Simulation summary

Zr<sub>2</sub>Ti<sub>5</sub>NiSi<sub>8</sub> [Pm], neutral zirconium monovacancy (V<sub>Zr</sub>) (5-fold site), simulation box of 32 atoms
functional: HSE06
average DOS within approximately ±0.4 eV of the Fermi level: 0.411 states/eV per atom

cubic Pt<sub>3</sub>Al
functional: HSE06
average DOS within approximately ±0.4 eV of the Fermi level: 0.496 states/eV per atom

Ti<sub>3</sub>Rh<sub>4</sub>Au [R-3m], neutral gold monovacancy (V<sub>Au</sub>), simulation box of 32 atoms
functional: HSE06
average DOS within approximately ±0.4 eV of the Fermi level: 0.432 states/eV per atom

LaRu<sub>2</sub>Ga<sub>3</sub> [P6/mmm], neutral lanthanum monovacancy (V<sub>La</sub>), simulation box of 36 atoms
functional: r2SCAN+SOC
average DOS within approximately ±0.4 eV of the Fermi level: 0.739 states/eV per atom

alpha-SnO [P4/nmm], Hf substituting for Sn, 1 in 16
functional: mBEEF
average DOS within approximately ±0.4 eV of the Fermi level: 0.116 states/eV per atom

Ti5Ge3 [P63/mcm], Pb substituting for Ge, 1 in 12
functional: r2SCAN+rVV10
average DOS within approximately ±0.4 eV of the Fermi level: 0.688 states/eV per atom

TiPt<sub>3</sub>Te<sub>8</sub> [P-3m1], rhodium substitutional on platinum (Rh<sub>Pt</sub>) (site 1 of 2), 1 out of 12
functional: optB88-vdW
average DOS within approximately ±0.4 eV of the Fermi level: 0.504 states/eV per atom

MgScIrPt [P4mm]
functional: PBEsol
average DOS within approximately ±0.4 eV of the Fermi level: 0.258 states/eV per atom

Ti<sub>6</sub>Ga<sub>2</sub>C [P4/mmm], neutral native carbon interstitial (C<sub>i</sub>), simulation box of 36 atoms
functional: HSE06
average DOS within approximately ±0.4 eV of the Fermi level: 0.578 states/eV per atom

Sc<sub>3</sub>Hf<sub>4</sub>Zr<sub>4</sub> [P-1], neutral hafnium monovacancy (V<sub>Hf</sub>) (next to 2 Hf, 5 Sc and 5 Zr), simulation box of 44 atoms
functional: HSE06
average DOS within approximately ±0.4 eV of the Fermi level: 1.032 states/eV per atom

SnGe<sub>11</sub> [Cm], indium substitutional on tin (In<sub>Sn</sub>), 1 out of 4
functional: PBEsol
average DOS within approximately ±0.4 eV of the Fermi level: 0.106 states/eV per atom

β1-trinickel silicide, zinc substitutional on nickel (Zn<sub>Ni</sub>), 1 out of 24
functional: OFR2
average DOS within approximately ±0.4 eV of the Fermi level: 0.494 states/eV per atom

TiTaW<sub>6</sub> [P4/mmm], bismuth substitutional on tantalum (Bi<sub>Ta</sub>), 1 out of 4
functional: rVV10
average DOS within approximately ±0.4 eV of the Fermi level: 0.612 states/eV per atom

Y3AlN [Cmcm]
functional: r2SCAN
average DOS within approximately ±0.4 eV of the Fermi level: 0.660 states/eV per atom

trigonal VWTa$_2$S$_8$ [P3m1]
functional: r2SCAN+D3(BJ)
remark: doubtful: the cells may be in different spin or electronic states, so their differences needn't come from the stated change
average DOS within approximately ±0.4 eV of the Fermi level: 0.289 states/eV per atom
DOS spin polarization near E<sub>F</sub>: -21.83 %

Mg5Rh6Cu [C2/m], Pd substituting for Rh (next to 2 Cu, 6 Mg and 6 Rh), 1 in 12
functional: HSE06
average DOS within approximately ±0.4 eV of the Fermi level: 0.450 states/eV per atom

ZrGe<sub>2</sub> (zirconium digermanide) [P2<sub>1</sub>/m]
functional: mBEEF
average DOS within approximately ±0.4 eV of the Fermi level: 0.279 states/eV per atom

alpha-Ta2C [P-3m1]
functional: rev-vdW-DF2
average DOS within approximately ±0.4 eV of the Fermi level: 0.291 states/eV per atom

pyrochlore europium hafnate, fluorine substitutional on oxygen (F<sub>O</sub>) (next to 4 Eu), 1 out of 28
functional: PBEsol
average DOS within approximately ±0.4 eV of the Fermi level: 0.892 states/eV per atom
DOS spin polarization near E<sub>F</sub>: 99.91 %
net magnetic moment of the simulation cell (spin only): 49 Bohr magnetons
maximum spin magnetic moment on a single atom: 6.139 Bohr magnetons

La<sub>2</sub>RhCo<sub>3</sub>As<sub>4</sub> [C222], platinum substitutional on cobalt (Pt<sub>Co</sub>) (5-fold site), 1 out of 9
functional: PBEsol
average DOS within approximately ±0.4 eV of the Fermi level: 0.610 states/eV per atom
DOS spin polarization near E<sub>F</sub>: 3.99 %
net magnetic moment of the simulation cell (spin only): 2.572 Bohr magnetons
maximum spin magnetic moment on a single atom: 0.806 Bohr magnetons

URhGa<sub>5</sub> [P4/mmm]
functional: mBEEF
average DOS within approximately ±0.4 eV of the Fermi level: 0.886 states/eV per atom

CaCoGa<sub>4</sub> [P2<sub>1</sub>/m]
functional: r2SCAN+rVV10
average DOS within approximately ±0.4 eV of the Fermi level: 0.490 states/eV per atom

B2 MnPd [Pm-3m]
functional: HSE06
average DOS within approximately ±0.4 eV of the Fermi level: 0.373 states/eV per atom
maximum spin magnetic moment on a single atom: 4.527 Bohr magnetons
experiment: MnPd (CuAuI type, P4/mmm): ordered moment 4.4 μB (for Mn, 298 K, neutron diffraction)

CaRuO<sub>3</sub> (calcium ruthenium trioxide) [Cmcm], platinum substitutional on ruthenium (Pt<sub>Ru</sub>), 1 out of 6
functional: HSE06
average DOS within approximately ±0.4 eV of the Fermi level: 0.199 states/eV per atom